uncovered (0001) face of cobalt, surface Co atom (bonded to 9 Co, and to C of the adsorbate; 0.1 Å above the adsorbate-free surface's top heavy atom) beside intact adsorbed Pt(MeCp)Me3, surface concentration Γ = 1.19 nm⁻² | r²SCAN+rVV10 (remark: at best metastable, as a reacted form is lower) | Co-Co bond length (min): 2.41 angstrom | max. Co-Co bond distance: 2.51 angstrom | surface–adsorbate Co–C bond length: 2.24 angstrom